First-principles data

At the r2SCAN+rVV10 with HSE06 band edges level, the orthorhombic Sb2Se3(100)/cubic BeSe(100) heterojunction shows a valence band lineup (film measured from the substrate) of -0.224 eV and a conduction band lineup (film measured from the substrate) of -2.22 eV.
According to r2SCAN+rVV10, rhombohedral KLaO2(0001) covered by cubic SrF2(111) has a work of interfacial separation of 0.188 J/m^2, a minimum distance across the interface d_min of 2.76 angstrom and an interface dipole (ID) of 0.477 eV.
At the r2SCAN+rVV10 with HSE06 band edges level, the cubic LiCl(100)/fergusonite GdNbO4(110) heterojunction (remark: 4f levels left out) shows a valence band lineup (film measured from the substrate) of 0.246 eV and a conduction band lineup (film measured from the substrate) of 2.95 eV.
According to r2SCAN+rVV10, the WTe2/HfS2 vdW heterojunction (remark: unreliable, as it has next to no gap) has an interlayer binding energy per unit area of 15.9 meV/Å², an interfacial distance of 3.60 angstrom and an interfacial dipole shift of -0.190 eV.
According to r2SCAN+rVV10, hexagonal Pt2Ge(10-10) covered by fcc Cu(110) has a work of interfacial separation of 3.18 J/m^2, a minimum distance across the interface d_min of 2.29 angstrom and a work function of the film minus that of the substrate of -0.548 eV.
At the HSE06 with spin–orbit coupling level, the GaN/Ga0.75Al0.25N heterojunction, strained to AlN (0001) (remark: this method failed a lab check: barrier for holes) shows a valence band lineup (first layer measured from the second layer) of 0.234 eV.
At the r2SCAN+rVV10 with HSE06 band edges level, the TiO2(112) [I4_1/amd]/tetragonal ZrO2(100) heterojunction shows a valence band lineup (film measured from the substrate) of -0.433 eV and a conduction band lineup (film measured from the substrate) of -2.53 eV.
According to HSE06 with r2SCAN's spin-orbit shift, the In2Se3-up/HfSeS vdW heterojunction has a theoretical energy gap of the bottom layer of 1.41 eV and a theoretical energy gap of the top layer of 1.50 eV.